In2Ba3O5Cl2 in I4/mmm, no. 139; PBE; calculated lowest direct bandgap: 1.993 eV
ZrSnSSe3 in P3m1, +2% biaxial strain in the (0001) plane, other dimensions held; r²SCAN; calculated lowest direct bandgap: 1.311 eV
zincblende AlP, [110]–[001] shear strain: +2.25%; LDA; calculated lowest direct bandgap: 3.100 eV [experimental value: unstrained AlP (zincblende, F-43m): smallest direct gap 3.62 eV (298 K)]
ordered Sn0.5Si0.5O2 in P21, no. 4; HSEsol; calculated lowest direct bandgap: 4.213 eV
ordered GeS0.5Te0.5 in Cm, no. 8, biaxially strained by -2% in the (100) plane; PBEsol; calculated lowest direct bandgap: 0.396 eV
ordered Hf0.25Zr0.75O2 in Pmm2, no. 25; revPBE; calculated lowest direct bandgap: 4.327 eV
SnCs2Br3I3 in Fmm2, no. 42, biaxially strained by +2.4% in the (100) plane; HSE06@PBE; calculated lowest direct bandgap: 1.334 eV [experimental value: unstrained SnCs2Br3I3 (cubic, Fm-3m): band gap 1.43 eV]
BiSbS3, sheet; HSE06; calculated lowest direct bandgap: 1.914 eV
In3GaSe3S in P3m1, -4.5% biaxial strain in the (0001) plane, other dimensions held; B3LYP; calculated lowest direct bandgap: 2.323 eV
antifluorite Na2Se, +1% [001] uniaxial strain; GW (G₀W₀@PBE); calculated lowest direct bandgap: 3.439 eV
Ti2BaO5 in C2/m, no. 12, biaxially strained by +3% in the (001) plane; HSE03; calculated lowest direct bandgap: 3.377 eV
cubic TiO2 in Fm-3m, no. 225; HSE06; calculated lowest direct bandgap: 3.363 eV [experimental value: TiO2 (anatase, I41/amd): smallest direct gap 3.5 eV]